DFT results

1. Co6Al5Ge in Cmmm, orthorhombic: DFT (r2SCAN) ρλ product along the least favorable axis 19.8 ×10⁻¹⁶ Ω m²
2. WRhB in Cmcm, orthorhombic: DFT (r2SCAN) ρλ product along the least favorable axis 15.1 ×10⁻¹⁶ Ω m²
3. RbPdTeO6 in P312, trigonal: DFT (r2SCAN) ρλ product along the least favorable axis 626 ×10⁻¹⁶ Ω m², current spin polarization -100 %
4. PtAg3Au4 in I4/mmm, tetragonal: DFT (r2SCAN) ρλ product along the least favorable axis 11.7 ×10⁻¹⁶ Ω m²
5. RhPdAuSn in Pmmm, orthorhombic: DFT (r2SCAN) ρλ product along the least favorable axis 32.8 ×10⁻¹⁶ Ω m²
6. ZrOs2 in P63/mmc, hexagonal: DFT (r2SCAN) ρλ product along the least favorable axis 20.1 ×10⁻¹⁶ Ω m²
7. Hf2ZrIrN in Cmcm, orthorhombic: DFT (r2SCAN) ρλ product along the least favorable axis 33.3 ×10⁻¹⁶ Ω m²
8. Ti4GaSi in P4/mcc: DFT (r2SCAN) ρλ product along the least favorable axis 21.8 ×10⁻¹⁶ Ω m²
9. CaPt2Au3 in P6/mmm, hexagonal: DFT (r2SCAN) ρλ product along the least favorable axis 17.6 ×10⁻¹⁶ Ω m²
10. MgIr3B2 in P6/mmm, hexagonal: DFT (r2SCAN) ρλ product along the least favorable axis 19.0 ×10⁻¹⁶ Ω m²
11. RuAgSn4 in I4/mcm: DFT (r2SCAN) ρλ product along the least favorable axis 22.8 ×10⁻¹⁶ Ω m²
12. Ca2In3Ga in P3m1: DFT (r2SCAN) ρλ product along the least favorable axis 141 ×10⁻¹⁶ Ω m²
13. WMo in Imma, orthorhombic: DFT (r2SCAN) ρλ product along the least favorable axis 8.12 ×10⁻¹⁶ Ω m²
14. Ca2MgPd4Ga3 in P-4m2, tetragonal: DFT (r2SCAN) ρλ product along the least favorable axis 20.3 ×10⁻¹⁶ Ω m²
15. Ca2AlTiO6 in P21/c, monoclinic: DFT (r2SCAN) ρλ product along the least favorable axis 33.3 ×10⁻¹⁶ Ω m², current spin polarization -100 %
16. CaAg8Al4 in I4/mmm, tetragonal: DFT (r2SCAN) ρλ product along the least favorable axis 20.8 ×10⁻¹⁶ Ω m²